Calculated properties

Within BLYP, Hf3ZrIn2C2 in P3m1 is found to have a computed E<sub>gap</sub> of 0.00 eV.